Ho2(C2O4)(HPO3)2·4H2O [P-1] by r2SCAN meta-GGA => field gradient Vzz (C) 3.90 ×10²¹ V/m², field gradient's asymmetry (C) 0.32, field gradient Vzz (P) 2.48 ×10²¹ V/m², field gradient's asymmetry (P) 0.89